Simulation summary

At the PW6B95-D3(BJ)//ωB97X-D3(BJ) level, an intermediate of the gas-phase reaction MoOCl4 + Si(OSiH3)3 → MoCl4 + Si(O)(OSiH3)3 (doublet, with both the old and the new bonds; second reactant: a molecular model of an E′ centre, which is a threefold Si with an unpaired electron; surface modeled: silica) (remark: not checked against measurements) shows an enthalpy at 298 K relative to the separated reactants of -355.0 kJ/mol.
According to ωB97M-V//PBE0-D3(BJ), gaseous FeI3 has an energy of the broken-symmetry quartet relative to the sextet of 15.2 kJ/mol.
According to r²SCAN, AlCuY (space group P-62m) (crystal structure from r2SCAN) has a mean Fermi velocity of 4.49 ×10⁵ m/s.
At the LAK level, CdAgSb (space group F-43m) (crystal structure from r2SCAN) (remark: without dispersion, so weakly bound layers or chains may lie too far apart) shows a ballistic conductance per area (across the (001) plane) of 0.367 ×10¹⁵ S/m², a ballistic conductance per area (across the (110) plane) of 0.377 ×10¹⁵ S/m² and a ballistic conductance per area (across the (111) plane) of 0.386 ×10¹⁵ S/m².